Q: What does harmonic transition-state theory on optB88-vdW//rev-vdW-DF2 give for the reaction Ru(dmbd)(CO)3* → Ru(CH3C(CH2)C(CH2)CH2)(CO)3* + H* on Ru(10-15) precovered with 11.8 H per nm² (1.69 nm² cell, dmbd: 2,3-dimethylbutadiene) (remark: the same calculation in rev-vdW-DF2 missed its lab check on clean surfaces' barriers; may be too fast, as any rise to the separated fragments isn't counted)?
A: The decadic logarithm of the reactive sticking coefficient at 300 °C in the absence of blocking by the layer is -0.6.